Calculated properties

Compound; Space group; System; Theory; Result
MgCd4Zn3O8; Pm, #6; -; revTPSS; theoretical smallest direct gap 0.245 eV
Co3Ni2Si10; Immm; -1.5% biaxial strain in the (001) plane; PBEsol; "density of states within about 0.4 eV of the Fermi level 0.206 states/eV per atom; mean in-plane stress, positive in tension -5.666 GPa"
cubic diamond (C); -; +1% (001) biaxial strain; LDA; "energy relative to the unstrained cell 3.808 meV/atom; mean in-plane stress, positive in tension 10.94 GPa"
Ga2TeSe; P63mc; +1.5% biaxial strain in the (0001) plane; PET-MAD-S 1.6+D3(BJ) (machine-learned potential); lowest optical phonon at the zone centre (negative if imaginary) 18.22 cm⁻¹
Sn3Se5S; -; sheet, +2% biaxial strain in its plane; PBE+D3(BJ); theoretical smallest direct gap 1.160 eV
beta-quartz GeO2; P6222; at 4 GPa; PBE; mean electron mass 0.41 m_e
Eu2Mg7Pr2Ge6; C2/m, #12; -; PBE+U; energy of formation -0.5 eV/atom
TiTaW2; Pmmm, #47; -; PBEsol; "density of states within about 0.2 eV of the Fermi level 1.181 states/eV per atom; mean Fermi velocity 4.723 10⁵ m/s"